Within PBE+D3(BJ), BiNbSe$_4$ (No. 10) (biaxially strained by +3% in the (100) plane) is found to have a density of states within about 0.2 eV of the Fermi level of 0.216 states/eV per atom, an energy relative to the unstrained cell of 14.86 meV/atom and a mean in-plane stress, positive in tension of 3.143 GPa.
Within r²SCAN+rVV10, Cr2OSeI2 (Pmm2) is found to have a density of states within about 0.2 eV of the Fermi level of 0.299 states/eV per atom, a spin polarisation near the Fermi level of 90.35 % and a largest spin moment on one atom of 3.228 μB.
MoS$_4$Ta (No. 187) (biaxially strained by -1.5% in the (0001) plane) was studied in rSCAN, where its density of states within about 0.2 eV of the Fermi level equals 0.375 states/eV per atom.
Within RPBE, Bi$_2$Pb$_3$ (No. 164) (remark: doubtful) is found to have a density of states within about 0.2 eV of the Fermi level of 0.390 states/eV per atom.
AuCoCu$_2$Sn$_4$ (No. 156) (under 1.5 GPa pressure) was studied in GGA-PBE, where its density of states within about 0.2 eV of the Fermi level equals 0.426 states/eV per atom.
Within GGA-PBE, BC$_2$Ga$_2$ (No. 139) is found to have a density of states within about 0.2 eV of the Fermi level of 0.150 states/eV per atom.
Within WC, Co$_5$NbTa$_2$Ti$_2$ (No. 123) (biaxially strained by -1.5% in the (110) plane) is found to have a density of states within about 0.2 eV of the Fermi level of 1.149 states/eV per atom.
Within revPBE, half-Heusler IrMnSb (No. 216) (-2.4% axial strain in the [001] direction) is found to have a density of states within about 0.2 eV of the Fermi level of 0.470 states/eV per atom, a mean Fermi velocity of 4.290 10⁵ m/s, a spin polarisation near the Fermi level of 47.06 % and a largest spin moment on one atom of 3.268 μB.
Pd6Ge2Si (P-6) (+1.5% biaxial strain in the (0001) plane) was studied in r²SCAN, where its density of states within about 0.2 eV of the Fermi level equals 0.207 states/eV per atom.
Within GGA-PBEsol, Ge$_2$HfTi (No. 166) is found to have a density of states within about 0.2 eV of the Fermi level of 0.289 states/eV per atom and a mean Fermi velocity of 3.908 10⁵ m/s.
CaF2-type CoSi$_2$ was studied in GGA-PBE, where its density of states within about 0.2 eV of the Fermi level equals 0.339 states/eV per atom and its mean Fermi velocity equals 7.533 10⁵ m/s.
Within r²SCAN, Ta3Ge2Si4 (Fmm2) (on the lattice of W3Ge2Si4) is found to have a density of states within about 0.2 eV of the Fermi level of 0.245 states/eV per atom.
C$_3$GeSn$_4$ (No. 156) was studied in LDA, where its density of states within about 0.2 eV of the Fermi level equals 0.260 states/eV per atom.
Within LDA, NbCr2Si6 (C222) (-1% biaxial strain in the (001) plane) is found to have a density of states within about 0.2 eV of the Fermi level of 0.457 states/eV per atom.
C$_2$GePb$_3$ (No. 156) (biaxially strained by +0.75% in the (0001) plane) was studied in WC, where its density of states within about 0.2 eV of the Fermi level equals 0.240 states/eV per atom.
C$_2$GaV (No. 156) was studied in r²SCAN, where its density of states within about 0.2 eV of the Fermi level equals 0.252 states/eV per atom.
Within GGA-PBEsol, TaC (P63/mmc) (started as wurtzite) is found to have a density of states within about 0.2 eV of the Fermi level of 0.436 states/eV per atom and an energy relative to the rocksalt structure of 225.2 meV/atom.
MoS$_3$SeTa (No. 156) (biaxially strained by +1% in the (0001) plane) was studied in r²SCAN+D3(BJ), where its density of states within about 0.2 eV of the Fermi level equals 0.422 states/eV per atom.
Al$_3$Ni (No. 166) (biaxially strained by -1.5% in the (0001) plane) was studied in GGA-PBEsol, where its density of states within about 0.2 eV of the Fermi level equals 0.310 states/eV per atom, its mean Fermi velocity equals 7.422 10⁵ m/s and its mean in-plane stress, positive in tension equals -3.039 GPa.
Within rSCAN, HgIn (No. 166) is found to have a density of states within about 0.2 eV of the Fermi level of 0.426 states/eV per atom and a mean Fermi velocity of 12.28 10⁵ m/s.
Within GGA-PBEsol, MnO$_6$Sr$_2$Ti (No. 123) (remark: not the ground state; doubtful) is found to have a density of states within about 0.2 eV of the Fermi level of 0.100 states/eV per atom and a spin polarisation near the Fermi level of 97.93 %.
Within GGA-PBE, an isolated sheet of HfTe$_2$ (at the lattice parameters of VTe$_2$) (remark: doubtful) is found to have a density of states within about 0.2 eV of the Fermi level of 0.592 states/eV per atom.
θ-NTa (No. 187) (under 9 GPa pressure) was studied in WC, where its density of states within about 0.2 eV of the Fermi level equals 0.035 states/eV per atom.
orthorhombic PtSi (+1% axial strain in the [001] direction) was studied in GGA-PBEsol, where its density of states within about 0.2 eV of the Fermi level equals 0.241 states/eV per atom, its energy relative to the unstrained cell equals 0.971 meV/atom and its uniaxial stress, positive in tension equals 1.951 GPa.